First-principles data

When the reaction TaCp2* → Ta(cyclo[CCHCHCHCH])(Cp)* + H* on N-terminated ε-TaN(10-11) is calculated with RPBE//rev-vdW-DF2 (remark: this method puts whole depositions too far uphill; an adsorbate's ring lies on the surface, and has nearly left its metal), the reaction energy (each species adsorbed separately) is -1.03 eV.
We ran rev-vdW-DF2 on Hf(NH3)F3* → Hf(NH2)(HF)F2* on Hf/N-terminated HfN(100) (remark: this method puts whole depositions too far uphill) and found that its reaction energy (each species adsorbed separately) is 1.55 eV.
We ran r2SCAN+rVV10//rev-vdW-DF2 on Al(N(CH3)2)Cl* and Cl* formation from Al(N(CH3)2)Cl2* on the RuAl(110) surface terminated by aluminum and ruthenium (remark: this method puts whole depositions too far uphill; the slab's lower magnetic state isn't used) and found that its reaction energy (each species adsorbed separately) is 0.18 eV.
We ran PBE0-D3(BJ) on r2SCAN+rVV10 geometries on the reaction La-O + CH3OH → La-OCH3 + H-O of one molecule with one La-O bond in a-La2O3 (for one 2.41 Å La–O linkage taken as typical, its attacked La having 6 bonds to O and its outgoing O bridging 4 La at 95°, 98° and 110° to the linkage) (remark: the same calculation in r2SCAN+rVV10 missed its lab check on reaction energies; a learned potential made the glass; other bonds change too; the search is unsure in glasses with a metal; the molecule falls apart with no barrier; the attacked bond doesn't fully break; the search may have missed a lower form) and found that its reaction energy (from the free gas and the empty glass, negative if favourable) is 0.63 eV.
When the reaction GeCl3* + H* → GeCl2* + HCl(g) (elimination from an adsorbed fragment; the group's Cl leaves with the other site's H) at two bonded surface atoms (Si-GeCl3 and Si-H) on silicon (110) passivated with hydrogen except at the sites involved (1.25 nm² surface cell) is calculated with HSE06-D3(BJ)//r2SCAN+rVV10 with a ωB97M-V cluster correction (remark: not checked against measurements), the reaction energy (to the separated products) is 2.35 eV, the reaction energy (to the adsorbed products, before desorption) is 2.20 eV and the desorption energy of the gaseous product is 0.15 eV.
When the surface reaction CH3CH(CH3)NCHCH3* → CH3CH(CH3)NCCH3* + H* over η2-CuAl(001) (Al/Cu termination, b < c < a setting) is calculated with optB88-vdW//rev-vdW-DF2 (remark: not checked against measurements), the reaction energy (each species adsorbed separately) is 0.07 eV.
We ran optB88-vdW//rev-vdW-DF2 on the decomposition of surface-bound CCCHCHO to surface-bound CCCHCO and hydrogen adatom on Rh(100) (remark: not checked against measurements) and found that its reaction energy (each species adsorbed separately) is 0.06 eV.
When the reaction SiH3* → SiH2* + H* (further dissociation; following SiH4 → SiH3* + H*; the grafted Si is bonded to three Co of the surface) on clean (0001) surface of Co (surface cell area 0.84 nm²) is calculated with r2SCAN+rVV10 (remark: not checked against measurements), the reaction energy is -0.08 eV and the reaction energy (to the product, at the best site found) is -0.19 eV.